Simulation summary

- Ni2Y5Se2 (space group Cmce): DFT-r2SCAN ρλ along the worst axis 60.5 ×10⁻¹⁶ Ω m²
- CsB3O5F2H2 (space group P21/c): DFT-HSE06 calculated minimum direct band gap 7.98 eV, calculated band gap with SOC 7.98 eV
- RhW4Nb5 (space group P4/mmm): DFT-r2SCAN (remark: metallic, and in good metals electrons carry most of the heat) bulk modulus divided by modulus of rigidity 3.32, longitudinal sound velocity 5.10 km s⁻¹, sound velocity v_T (shear mode) 2.37 km s⁻¹, average elastic wave velocity v_m 2.66 km s⁻¹, Debye temperature 310 K, lower limit of lattice thermal conductivity 0.84 W/mK
- Y3CaSe4 (space group I4/mmm): DFT-r2SCAN CIELAB lightness L* 68, color coordinate a* 23, CIE b* 65, C* value in CIELAB color space 69